{"compound": "TiRh4Zn2Sn", "space_group": "P4/mmm", "method": "r2SCAN meta-GGA", "principal component of the electric field gradient at the tin site [×10²¹ V/m²]": -0.85, "ηQ(Sn)": 0.00}
{"compound": "FeRhPt3", "space_group": "Cmcm", "method": "r2SCAN meta-GGA", "ρλ product along the least favorable axis [×10⁻¹⁶ Ω m²]": 15.6, "spin polarisation of the current [%]": 27}
{"compound": "Na2CuP2O7", "space_group": "P2_1/c", "method": "r2SCAN shifted to the HSE06 gap", "static refractive index n(0)": 1.58, "high-frequency dielectric constant ε∞": 2.48, "n at 589 nm": 1.59, "long-wavelength Δn": 0.070, "double refraction for 589 nm light": 0.082, "Vd": 45}
{"compound": "Cs2BaOsO6", "space_group": "Fm-3m", "method": "r2SCAN shifted to the HSE06 gap", "static refractive index n(0)": 2.24, "high-frequency dielectric constant ε∞": 5.03, "n at 589 nm": 2.45, "absorption threshold for vertical transitions at α = 1 μm⁻¹ [eV]": 2.69, "theoretical offset of the absorption onset above the band gap [eV]": 0.41, "absorption threshold for vertical transitions at α = 10 μm⁻¹ [eV]": 3.05}
{"compound": "TlAgO2", "space_group": "R-3m", "method": "r2SCAN meta-GGA", "n(Tl 6s) per atom summed over filled states": 0.8, "occupied Tl 6s band centre relative to EF [eV]": -5.81, "n(Tl 6p) per atom summed over filled states": 0.7, "occupied Tl 6p band centre relative to EF [eV]": -3.49, "n(Ag 4d) per atom summed over filled states": 9.7, "occupied Ag 4d band centre relative to EF [eV]": -2.64}
{"compound": "MnCoAs", "space_group": "P-62m", "method": "r2SCAN meta-GGA", "imaginary dielectric function ε2 (interband only) at 0.5 eV": 57, "imaginary dielectric function ε2 (interband only) at 0.75 eV": 30, "imaginary dielectric function ε2 (interband only) at 1 eV": 20, "imaginary dielectric function ε2 (interband only) at 1.25 eV": 20, "imaginary dielectric function ε2 (interband only) at 1.5 eV": 22, "imaginary dielectric function ε2 (interband only) at 2 eV": 20}
{"compound": "RaMg2RuH8", "space_group": "P4_2/mmc", "method": "r2SCAN meta-GGA", "energy above the hull (EAH) [meV/atom]": 0.0, "cohesive energy per atom [eV per atom]": 2.98, "volumetric mass density [g/cm³]": 4.65, "spin-orbit-corrected formation energy per atom [eV per atom]": -0.487}
{"compound": "Na4Br3Cl", "space_group": "Pm-3m", "method": "r2SCAN+rVV10", "V/N [Å³/atom]": 24.7}